Simulation summary

SevenNet-l3i5 (machine-learned potential) gives YScTa2O8 (P2) a volume of 12.6 Å³ per atom.
PBEsol predicts that YNi2P2 (I4/mmm) has a volume of 13.6 Å³ per atom.